Computed values

| formula | space group | observed | method | calculated direct band gap [eV] | hole eff. mass (directional harmonic avg.) [m_0] |
|---|---|---|---|---|---|
| CdBr2 | P63mc | CdBr2 (R-3m): band gap = 4.47 eV | HSE06+D3 | 4.093 | 1.056 |